Within r2SCAN, ordered Ba0.5Sr0.5S0.5Te0.5 (R3m, rhombohedral) is found to have a lattice constant a of 4.621 Å, a lattice constant c of 22.86 Å, a density of 4.532 g/cm³ and a mean distance to the nearest neighbour of 3.203 Å.